First-principles data

When Rb2MgCdF6 (#225) is calculated with optB88-vdW (remark: doubtful), the hole mass (harmonic mean over directions) is 7.985 m_e.
When NaSnCl3 (#161) is calculated with DFT (r2SCAN), the hole mass (harmonic mean over directions) is 1.843 m_e and the highest zone-centre vibration of the computed cell is 262.6 cm⁻¹.
When Ga2Al2P3Sb (#8) is calculated with DFT-PBEsol, the hole mass (harmonic mean over directions) is 0.227 m_e, the shear modulus (Hill average) is 42.58 GPa, the Young's modulus (Hill average) is 107.3 GPa, the highest zone-centre vibration of the computed cell is 442.2 cm⁻¹, the Poisson's ratio (Hill average) is 0.260 and the Vickers hardness (empirical estimate) is 6.429 GPa.
We ran AM05+U on Ca4CdCuO6 (#12) (remark: doubtful) and found that its hole mass (harmonic mean over directions) is 1.668 m_e.
When GaB3As3Bi (#156) is calculated with MS1 (remark: doubtful: the gap is so narrow that the bands may be inverted), the hole mass (harmonic mean over directions) is 0.211 m_e.
We ran DFT (r2SCAN) on K2Zn2PAs (#187) and found that its hole mass (harmonic mean over directions) is 0.173 m_e.
We ran MS2 on CdZn4S4Se (#119) and found that its hole mass (harmonic mean over directions) is 0.378 m_e.
When K2CsSbO4 (#82) is calculated with PBEsol+D3 (remark: doubtful), the hole mass (harmonic mean over directions) is 2.662 m_e.
We ran DFT (LDA) on YSbS3 (#11) (remark: doubtful) and found that its hole mass (harmonic mean over directions) is 0.787 m_e.
When HfZr2SSe5 (#156) is calculated with r2SCAN+D3(BJ), the hole mass (harmonic mean over directions) is 0.289 m_e.
We ran DFT (LDA) on CsLi2TeCl (I4mm) and found that its hole mass (harmonic mean over directions) is 0.935 m_e.
We ran DFT (r2SCAN) on SnSi4O9 (#5) (remark: doubtful) and found that its hole mass (harmonic mean over directions) is 2.974 m_e.
We ran DFT-PBEsol on Ag2ZnSiSe3S (P1) (remark: doubtful) and found that its hole mass (harmonic mean over directions) is 0.883 m_e.
We ran DFT (r2SCAN) on BaCd2C3N6 (#12) and found that its hole mass (harmonic mean over directions) is 0.973 m_e and its energy of mixing from CdCN2 and BaCN2 in the R-3m structure is 12.55 meV/atom.
When Pb2CdSeSTe (Cm) is calculated with r2SCAN+SOC, the hole mass (harmonic mean over directions) is 0.270 m_e.
When Rb2SF4Cl2 (#87) is calculated with DFT-PBEsol, the hole mass (harmonic mean over directions) is 2.173 m_e.
When Al3B4N7 (R3m) is calculated with rSCAN, the hole mass (harmonic mean over directions) is 0.877 m_e.
We ran vdW-DF-cx on PtSn2Se6 (#148) (remark: doubtful: the gap is so narrow that the bands may be inverted) and found that its hole mass (harmonic mean over directions) is 0.201 m_e.
When Sr4As2HBr (#166) is calculated with DFT-PBEsol, the hole mass (harmonic mean over directions) is 0.741 m_e, the shear modulus (Hill average) is 16.24 GPa, the Young's modulus (Hill average) is 40.44 GPa, the elastic constant C11 is 59.39 GPa and the elastic constant C12 is 22.81 GPa.
We ran mBJ on LiCu2VSe3S (Cm) (remark: doubtful) and found that its hole mass (harmonic mean over directions) is 0.896 m_e.
When LiScAuAl (#216) is calculated with DFT (r2SCAN), the hole mass (harmonic mean over directions) is 0.389 m_e.
When chalcopyrite BeGeN2 is calculated with DFT-PBEsol, the hole mass (harmonic mean over directions) is 0.544 m_e, the shear modulus (Hill average) is 145.3 GPa, the Young's modulus (Hill average) is 351.8 GPa, the elastic constant C11 is 319.2 GPa and the elastic constant C12 is 140.6 GPa.
When AlGa3Te6 (#1) is calculated with DFT (r2SCAN), the hole mass (harmonic mean over directions) is 0.410 m_e.
When MgP2O6 (#12) is calculated with DFT (LDA), the hole mass (harmonic mean over directions) is 2.061 m_e.
We ran DFT-PBEsol on Sr2ScTaO6 (#87) (remark: doubtful) and found that its hole mass (harmonic mean over directions) is 2.249 m_e.
We ran DFT (r2SCAN) on Y2ZrO5 (Cmcm) (remark: doubtful) and found that its hole mass (harmonic mean over directions) is 1.344 m_e.
When BaSrLa4Zn2O10 (#97) is calculated with DFT-PBEsol, the hole mass (harmonic mean over directions) is 1.000 m_e, the shear modulus (Hill average) is 54.72 GPa, the Young's modulus (Hill average) is 141.7 GPa, the highest zone-centre vibration of the computed cell is 628.1 cm⁻¹, the energy of mixing from BaLa2ZnO5 and SrLa2ZnO5 in the I4/mcm structure is 0.629 meV/atom and the Poisson's ratio (Hill average) is 0.295.
When MoSeTe (#6) is calculated with vdW-DF3-opt1, the hole mass (harmonic mean over directions) is 1.306 m_e.
When KLiHgS2 (#119) is calculated with DFT (LDA), the hole mass (harmonic mean over directions) is 0.323 m_e.
When K3H2Cl (#164) is calculated with DFT (r2SCAN) (remark: doubtful), the hole mass (harmonic mean over directions) is 4.509 m_e.
When Sr2ScPO6 (Fm-3m) is calculated with DFT (r2SCAN) (remark: doubtful), the hole mass (harmonic mean over directions) is 1.212 m_e.
When InAl3P2SbAs (#8) is calculated with DFT-PBEsol, the hole mass (harmonic mean over directions) is 0.403 m_e, the shear modulus (Hill average) is 34.96 GPa, the Young's modulus (Hill average) is 89.71 GPa, the highest zone-centre vibration of the computed cell is 390.4 cm⁻¹, the energy of mixing from InAl3P2Sb2 and InAl3P2As2 in the Cmm2 structure is 10.34 meV/atom and the Poisson's ratio (Hill average) is 0.283.